DFT results

clean Ru(0001), reaction Ru(EtCp)2 → C14H17Ru* + H* (by C-H scission; Ru(EtCp)2 = bis(ethylcyclopentadienyl)ruthenium) at a full inhibitor layer of (3-aminopropyl)triethoxysilane (bound by APTES → SiC9H22NO3* + ½ H2; 1.3 per nm²), less one molecule per cell,, 1.57 nm² supercell; rev-vdW-DF2//r²SCAN+rVV10 (remark: not checked against measurements); ΔEr for forming the adsorbed products from the non-interacting reactants: -1.80 eV
pristine amorphous Al2O3, reaction RuCp2 → Ru(C5H5)* + C5H5* (RuCp2 = bis(cyclopentadienyl)ruthenium), 1.11 nm² supercell; r²SCAN+rVV10 (remark: not checked against measurements; one patch of a glass that a learned potential made); ΔEr for forming the adsorbed products from the non-interacting reactants: 0.31 eV
clean Cu(111), reaction [C8H20NSi]* + Ru(EtCp)2 → EtCp* + [C8H20NSi]Ru(EtCp)* (Ru(EtCp)2 = bis(ethylcyclopentadienyl)ruthenium) at a full inhibitor layer of butyl(dimethylamino)dimethylsilane (bound by SiMe2(nBu)(NMe2) → SiC8H20N* + ½ H2; 1.3 per nm²), 1.48 nm² supercell; r²SCAN+rVV10 (remark: not checked against measurements); ΔEr for forming the adsorbed products from the non-interacting reactants: 1.63 eV
a-HfO2 (6.7 OH/nm²), reaction [C8H17O3P]* + HfCl4 → Cl* + [C8H17O3P]HfCl3* at a full inhibitor layer of octylphosphonic acid (bound by OctPO3H2 + OH* → PC8H17O3* + H* + H2O; 5.0 per nm²), 1.19 nm² supercell; ωB97M-V//r²SCAN+rVV10 (remark: not checked against measurements; one patch of a glass that a learned potential made; the reference layer relaxed to a lower form); ΔEr for forming the adsorbed products from the non-interacting reactants: 0.10 eV